Simulation summary

[r²SCAN and r²SCAN+rVV10] GaSe (C2/m): ion-clamped dielectric constant = 6.93, ionic part of the relative permittivity = 2.49, optical index n = 2.63, linear birefringence = 0.344, sub-gap reflectivity R = 0.202, electronic polarizability = 7.82 Å³ per formula unit; vs lab value: GaSe (phase not stated): electronic permittivity = 7.443 (high frequency), refractive index = 2.94 (at 589 nm), size of the birefringence = 0.376 (at 10600 nm)
[HSE06] vanadium sesquioxide (V2O3) (Iba2): ion-clamped dielectric constant = 5.07, optical index n = 2.25, linear birefringence = 0.008, sub-gap reflectivity R = 0.148, electronic polarizability = 7.15 Å³ per formula unit
[HSE06] rubidium hexafluoronickelate(IV) (Rb2NiF6) (Fm-3m): ion-clamped dielectric constant = 2.21, optical index n = 1.49, linear birefringence = 0.000, sub-gap reflectivity R = 0.038, electronic polarizability = 10.2 Å³ per formula unit
[HSE06] BaMnS3 (P63/mmc): ion-clamped dielectric constant = 8.76, optical index n = 2.96, linear birefringence = 0.808, sub-gap reflectivity R = 0.245, electronic polarizability = 19.2 Å³ per formula unit
[r²SCAN and HSE06] europium(II) borohydride (Eu(BH4)2) (Pbcn): ion-clamped dielectric constant = 2.93, optical index n = 1.71, linear birefringence = 0.042, sub-gap reflectivity R = 0.069, electronic polarizability = 9.82 Å³ per formula unit, highest polar LO phonon frequency = 2460 cm-1
[HSE06] In2V2O7 (Cm): ion-clamped dielectric constant = 5.41, optical index n = 2.33, linear birefringence = 0.495, sub-gap reflectivity R = 0.159, electronic polarizability = 20.8 Å³ per formula unit
[r2SCAN] LiCaMgSiN3 (C2/m): ion-clamped dielectric constant = 4.43, ionic part of the relative permittivity = 9.11, optical index n = 2.11, linear birefringence = 0.065, sub-gap reflectivity R = 0.127, electronic polarizability = 10.3 Å³ per formula unit
[r²SCAN and HSE06] Cr2OSe (P21/m): ion-clamped dielectric constant = 7.95, ionic part of the relative permittivity = 4.29, optical index n = 2.82, linear birefringence = 0.109, sub-gap reflectivity R = 0.227, electronic polarizability = 10.2 Å³ per formula unit